Computed values

1. amorphous SiO2 surface with OH at an areal density of 4.1 nm⁻², Si atom (bonded to 2 Cl, and to O of the surface) of intact adsorbed SiCl2, surface coverage 0.69 nm⁻²: PBEsol ΔSCF on r2SCAN+rVV10 geometries (remark: its lab check passed, but had no case like this; one small patch, and a learned potential made the glass; the surface is metastable, as it has a lower form; at best metastable, as a reacted form is lower) binding energy E_b of the silicon 2p3/2 level with respect to the vacuum level of the surface without adsorbates (calibrated to one measured line) 107.83 eV, Si 2p3/2 CLS relative to the substrate component -0.76 eV
2. *NbF5 → *NbF4 + *F on NbSi2(10-12) (Si-terminated): optB88-vdW//rev-vdW-DF2 (remark: the same calculation in rev-vdW-DF2 missed its lab check) activation energy from the adsorbed reactant 0.01 eV, transition-state level on the energy profile, with the gas-phase reactant as zero -0.77 eV
3. LaB2C2 in P4/mbm, r2SCAN lattice parameters and atomic positions: DFT-r2SCAN ρ₀λ product along a (constant mean free path approximation) 14.5 ×10⁻¹⁶ Ω m², ρλ along the c axis at constant λ 27.4 ×10⁻¹⁶ Ω m², resistivity-mean free path product ρλ in the constant-λ approximation (from the orientationally averaged conductivity) 17.2 ×10⁻¹⁶ Ω m²
4. m-ZrO2(001) surface hydroxylated with 7.5 bridge-bonded OH per nm², reaction O-H* + O-Hf(C5H5)(NMe2)2* → (O)2Hf(C5H5)(NMe2)* + HNMe2 (later ligand exchange; following O-H* + HfCp(NMe2)3 → O-Hf(C5H5)(NMe2)2* + HNMe2; the grafted Hf is bonded to two O and one OH of the surface), 1.07 nm² surface cell: r2SCAN+rVV10 (remark: not checked against measurements) reaction energy including product desorption 0.91 eV, reaction energy to separated products at the most favorable site found 0.07 eV, reaction energy with products still adsorbed -0.03 eV, desorption energy of the volatile product 0.94 eV
5. a-InGaZnO4, O atom (bonded to 1 In and 2 Ga; 3.85 Å from the defect) at interstitial H (charge -1; as a hydroxyl; nearest metals Ga at 2.7 Å, In at 2.8 Å, In at 2.8 Å, Zn at 2.9 Å and In at 2.9 Å): DFT-r2SCAN (remark: such values missed their lab check; a learned potential made the glass; it may ionize in a larger cell; metals trap two of the electrons, and in HSE06 such forms are almost never as stable as charge +1) ¹⁷O NMR quadrupolar coupling parameter C_Q 5.50 MHz, EFG asymmetry parameter η 0.15
6. gas-phase C2H4⁺ formation via e⁻ + AlCl3(C2H4) → AlCl3 + C2H4⁺ + 2e⁻: r2SCAN-D4//ωB97X-D3(BJ) (remark: not checked against measurements) E_th (thermochemical, 0 K) 10.75 eV
7. gas-phase reaction SiH3(NC4H8) → SiH2 + pyrrolidine, NC4H8: pyrrolidino: transition-state theory on PBE0-D3(BJ) (remark: not checked against measurements; the saddle lies below the separated products) log10[k∞(200 °C)/s⁻¹] -15.6, log10[k∞(300 °C)/s⁻¹] -10.5, log10[k∞(400 °C)/s⁻¹] -6.9
8. inverse perovskite Sc3InC, r2SCAN lattice parameters and atomic positions: HSE06 + Boltzmann transport with a constant mean free path (remark: the same calculation in r2SCAN missed its lab check; its Fermi surface is small, so slight doping could change this greatly) ordinary Hall coefficient R_0 in the weak-field limit at 295 K (negative for electron-like carriers) -164 ×10⁻¹⁰ m³/C
9. bilayer of WSSe (S-W-Se from the bottom) on MoSSe (S-Mo-Se from the bottom) sliding from AbA BaB to AbA CbC stacking, sites labeled bottom to top, uppercase for anions and lowercase for cations, strained to the same lattice parameter: DFT (LDA) (remark: not checked against measurements) peak shear stress τ_peak for interlayer slip from AbA BaB stacking 788 MPa
10. subsurface interstitial H under the Pt(111) surface, the most weakly bound atom of an adsorbed layer of 14.8 H atoms/nm² (7 per cell), with the others left on the surface, most stable site 2.15 to 4.3 Å deep: rev-vdW-DF2 (remark: this method missed its lab check on pure metals) energy with respect to surface-adsorbed H 0.80 eV
11. the gas-phase ion-pair formation e⁻ + GaH3(NH3) → GaH3⁻ + NH3⁺ + e⁻: ωB97M-V//ωB97X-D3(BJ) (remark: not checked against measurements) E_th (thermochemical, 0 K) 10.67 eV
12. gas-phase reaction YCp2Et → YCp2 + Et: CCSD(T)//PBE0-D3(BJ) (remark: not checked against measurements; the program warned about an electronic state) enthalpy of bond dissociation at 298 K 280.7 kJ mol⁻¹
13. nitrogen substituting for oxygen in amorphous indium zinc oxide with In:Zn = 1:2, charge +1, as N bonded to an O, with O bonded to Zn at 2.14 Å, Zn at 2.18 Å, and N bonded to Zn at 1.93 Å, In at 2.11 Å, In at 2.22 Å: DFT-r2SCAN (remark: a learned potential made the glass) interatomic distance of the O–N bond 1.494 Å, highest harmonic wavenumber of the defect with the host atoms frozen 767 cm-1, Bader charge on that O atom -0.84 e, Bader charge on that N atom -0.85 e
14. β-Ga2O3 in C2/m, Ni on Ga's site, charge -1, spin 1, on the Ga site with 6 O at a mean 2.00 Å, about Cs symmetry, nucleus: O with 2 Ga at 1.80 to 1.90 Å and 1 Ni at 2.03 Å, 2.03 Å from the atom with the most spin, mean of 2 alike: DFT-HSE06 p-projected spin magnetization within the atom's PAW sphere 0.034 electrons
15. subsurface F interstitial at the Si-terminated C54 TiSi2(111) surface, axes a < b < c, the most weakly bound atom of an adsorbed layer of 4.4 F atoms/nm² (3 per cell), with the others left on the surface, most stable site up to 2.15 Å deep: rev-vdW-DF2 (remark: the clean surface is partly reconstructed) signed vertical distance of F above the clean slab's top atoms -1.88 Å, distance from the fluorine atom to its nearest silicon neighbor 1.88 Å, distance from the fluorine atom to its nearest titanium neighbor 2.00 Å, minimum separation between this F and the remaining F adatoms 4.53 Å, Bader effective charge of F -0.92 e
16. rutile TiO2 with 1 Ca for Ti and 1 O vacancy in 16 formula units, lowest arrangement found, stress-free, space group Fmm2, the ideal rutile cell's axes a ≤ b: r2SCAN+rVV10 (remark: this method missed its lab check; the rutile cell can't hold a distortion that may lower it; undoped rutile TiO2 comes out much too soft) frequency of the a-polarised soft phonon 87 cm-1, frequency of the soft mode polarized along b 87 cm-1, soft TO mode frequency for E ∥ c 58 cm-1, relative contribution of the soft mode to the lattice dielectric constant along a 0.24, soft-mode fraction of the ionic dielectric constant along b 0.24, proportion of the ionic dielectric response along c arising from the soft phonon 0.59
17. removal of a neutral NH2 fragment from Ta(NH2)2⁺ in vacuum to leave Ta(NH2)⁺: ωB97M-V//ωB97X-D3(BJ) (remark: not checked against measurements; a ground state's spin is unsure) reaction energy for dissociation at 0 K 4.89 eV
18. NH3 adsorbed on Si-terminated PtSi(011) (axes b < a < c): RPBE//rev-vdW-DF2 (remark: the same calculation in rev-vdW-DF2 missed its lab check on binding energies) harmonic Gibbs free energy of adsorption at 10 Pa and 200 °C 0.40 eV, harmonic Gibbs free energy of adsorption at 10 Pa and 300 °C 0.62 eV, harmonic Gibbs free energy of adsorption at 10 Pa and 400 °C 0.85 eV
19. breaking of the Si–F bond in SiH3-F by aqueous OH⁻, microsolvated by 3 extra waters, 1 mol/L etchant, associative route: DLPNO-CCSD(T)/CBS//B3LYP-D4 plus ωB97M-V/SMD solvation (remark: this method missed its lab check; rough, as its top isn't a saddle) Gibbs energy of activation at 25 °C taken as the largest increase from the reactants or any preceding minimum 32.0 kJ mol⁻¹, base-10 logarithm of the per-bond Eyring rate in s⁻¹ at 25 °C and an etchant concentration of 1 mol L⁻¹ 7.2
20. interstitial Cl in amorphous In-Ga oxide (In:Ga = 2:1), at a site where it rests at charge -1 as a chloride ion, with Cl bonded to In at 2.51 Å, In at 2.53 Å, Fermi level at the conduction band minimum, against ½Cl2: HISS (remark: a learned potential made the glass; not checked against measurements; one site in one model) formation energy in charge state -1 -0.50 eV
21. gas-phase dissociation Si(CH2SiMe3)Cl3⁻ → SiCl3 + CH2SiMe3⁻: ωB97M-V//ωB97X-D3(BJ) (remark: not checked against measurements) reaction energy for dissociation at 0 K 3.56 eV
22. O absorbed interstitially just under the Si-terminated (112) surface of WSi2 (tetragonal), least tightly bound of 8 adsorbed O per cell (9.7 per nm²), incorporated at its most favorable site 2.15 to 4.3 Å into the slab, with the others kept on the surface: rev-vdW-DF2 (remark: the layer reconstructs the surface, and other reconstructions may be lower) Δr_max of the host atoms (due to all O in the cell) 1.48 Å, lattice distortion energy of the host per cell, induced by all O atoms together 6.15 eV
23. nickel monoaluminide (NiAl) in Pm-3m, diffusion of interstitial boron, B2H6 and H2 partial pressures of 1 bar each, dilute-solution approximation, compound formation neglected: r2SCAN+rVV10 + harmonic transition-state theory on rescaled r2SCAN geometries and vibrations (remark: not checked against measurements; one hop wasn't confirmed by a DFT saddle, so a barrier may be higher; a lower path may have been missed) log₁₀ of the permeability Φ (atoms m⁻¹ s⁻¹) at 100 °C -14.2, log₁₀ of the permeability Φ (atoms m⁻¹ s⁻¹) at 400 °C 4.2, log₁₀ of the permeability Φ (atoms m⁻¹ s⁻¹) at 800 °C 12.8
24. gas-phase negative ion formation via e⁻ + LaHCl2 → LaHCl + Cl⁻: r2SCAN-D4//ωB97X-D3(BJ) (remark: not checked against measurements) E_th (thermochemical, 0 K) 1.71 eV